Computed values

[GGA-PBEsol] Ti2Ta2N3 [I4/mmm] (remark: without LO-TO splitting): highest zone-center phonon frequency = 637 cm-1